First-principles data

The (0001) surface of C40 VSi2 (space group P6422) (12.6 Å film) was studied in LDA, where its net magnetization equals 0.09 μ_B/atom.

The (110) surface of fct FePt (film thickness 5.7 Å) was studied in LDA, where its net magnetization equals 1.71 μ_B/atom.

D022-ordered CrNi3 was studied in r²SCAN (remark: not the ground state), where its net magnetization equals 0.42 μ_B/atom.

Within PBEsol, the (101) surface of tetragonal RbFe2Bi2 (space group I4/mmm, No. 139) (film thickness 3.5 Å) is found to have a net magnetization of 1.00 μ_B/atom.

Within RPBE, orthorhombic Mg4CoNi (space group C222, No. 21) is found to have a net magnetization of 0.16 μ_B/atom.

Within PBEsol, a (001) film of AuCuFe2Bi2 (about 8 Å thick, with P for the outermost Bi) is found to have a net magnetization of 1.13 μ_B/atom.

Within r²SCAN, orthorhombic Hf2ZrVN4 (space group Cmmm, No. 65) is found to have a net magnetization of 0.22 μ_B/atom.

The (100) surface of CoNiCu (space group C2/m) (6.1 Å film) was studied in PBEsol, where its net magnetization equals 0.78 μ_B/atom.

Within rev-vdW-DF2, a sheet of InCr3O4Cl4 (space group Fmm2) (1 layer) is found to have a net magnetization of 0.75 μ_B/atom.

The (101) surface of tetragonal Co2B (space group I4/mcm, No. 140) (film thickness 6.5 Å) was studied in PBE, where its net magnetization equals 0.78 μ_B/atom.

Within LDA, the (111) surface of γ-Ni (film thickness 10.0 Å) is found to have a net magnetization of 0.68 μ_B/atom.

Within PBE, tetragonal Nb3MoCo8 (space group P-4m2, No. 115) is found to have a net magnetization of 0.32 μ_B/atom.

Within PBE, the (110) surface of tetragonal Fe2CoNi (space group P4/mmm, No. 123) (film thickness 4.1 Å) is found to have a net magnetization of 2.07 μ_B/atom.

Within PBEsol, the (0001) surface of MnFe2Ni9 (space group P-3m1) (12.1 Å film) is found to have a net magnetization of 1.21 μ_B/atom.

A free-standing 2D crystal of H2MnO2 was studied in LDA, where its net magnetization equals 1.00 μ_B/atom.

The (001) surface of monoclinic GdGaO3 (space group C2/m, No. 12) (film thickness 17.3 Å) was studied in r2SCAN+D3(BJ), where its net magnetization equals 1.40 μ_B/atom.